Calculated properties

| Compound | Case | Method | Remark | Segregation energy ΔE$_{seg}$ from a bulk Cu substitutional site (negative if bound) [eV] |
|---|---|---|---|---|
| fcc Cu Σ9 (221)[1-10] symmetrical tilt grain boundary with Mo impurity | replacing copper 1.6 Å from the grain-boundary plane, one solute atom for every 0.77 nm² | DFT (r2SCAN) | this method missed its lab check | -0.15 |